Crystal	Case	Functional	Remark	Log10 of the rate constant of molecular desorption in s⁻¹ (250 °C)
a-SiO2 with a surface OH coverage of 4.1 per nm²	MoO2Cl2 adsorbed on a full inhibitor layer of (diethylamino)trimethylsilane (bound by SiMe3(NEt2) + H* → SiC3H9* + C4H11N; 2.8 per nm²), surface cell area 1.45 nm²	transition-state theory on ωB97M-V//r2SCAN+rVV10	not checked against measurements; one patch of a glass that a learned potential made; the slab has a lower form; with estimated vibrations	12.8